Simulation summary

At the r2SCAN+rVV10//rev-vdW-DF2 level, CH3C(CH)OH adsorbed on the Si-terminated NiSi2(111) surface (remark: the same calculation in rev-vdW-DF2 missed its lab check) shows a formation energy relative to CH4(g), H2O(g) and H2(g) of 2.96 eV.

At the RPBE//rev-vdW-DF2 level, HCOO adsorbed on Mo(110) (remark: the same calculation in rev-vdW-DF2 missed its lab check) shows a formation energy relative to H2O(g), CH4(g) and H2(g) of 0.98 eV.

According to rev-vdW-DF2, CHCHCHCHCO/Rh(111) (remark: this method missed its lab check) has a formation energy relative to CH4(g), H2O(g) and H2(g) of 4.48 eV.

According to rev-vdW-DF2, CHCCHCCCH/Ru(10-11) (remark: this method missed its lab check) has an E_form using CH4 gas and H2 gas as references of 5.19 eV.

At the HSE06 level, fluorine substituting for oxygen in amorphous InGaZnO4 (Fermi level at E_c, reference states 1/2 F2 and 1/2 O2, first shell of the O site before defect formation: Zn 1.97 Å, Ga 2.01 Å, In 2.11 Å, In 2.54 Å) (remark: a learned potential made the glass; not checked against measurements; one site in one model; includes a lasting rearrangement of the glass; a lower form of another sort isn't counted) shows a formation energy in charge state -1 of 0.51 eV.

According to rev-vdW-DF2, OH/Ir(111) (methylcyclopentadienyl precoverage 1.9 nm⁻²) (1.61 nm² of surface per periodic cell) (remark: this method missed its lab check on clean surfaces) has an E_form using H2O gas and H2 gas as references of 0.11 eV.